Computed values

clean Si(111)-2×2 with adatoms, neutral Al atom on Si's site, 1.54 nm² cell; r2SCAN+rVV10 (remark: the reference has a trapped carrier, so it depends on that one's depth); mean length of the Al atom's bonds to the host (in an adatom's place) 2.54 Å; mean length of the Al atom's bonds to the host (in the top atomic layer (a site that bears an adatom)) 2.51 Å; mean length of the Al atom's bonds to the host (in the top atomic layer (a threefold site)) 2.37 Å; mean Al–host bond distance with Al in the 2nd atomic layer 2.45 angstrom; average Al–host bond length for Al in the third atomic layer 2.45 angstrom; mean distance from aluminum in the sixth atomic layer to its bonded host neighbours 2.42 angstrom